DFT results

[DFT (PBEsol)] TiGeO4 (1 0 0) surface (space group I-4m2, no. 119), film thickness 5.6 Å: surface energy = 0.8 J/m2
[HSEsol] MgCdHg3S5 (11-20) surface (space group R3m, no. 160), film thickness 8.3 Å (remark: doubtful: it includes the strain energy of another functional's geometry): surface energy = 0.4 J/m2
[PET-OMat-S (machine-learned potential)] ScTi3 (0 0 1) surface (space group Pmmn, no. 59), film thickness 5.2 Å: surface energy = 1.3 J/m2
[PET-OMAD-S (machine-learned potential)] CaAuCuGe2 (1 0 0) surface (space group I-4m2, no. 119), film thickness 6.3 Å: surface energy = 0.9 J/m2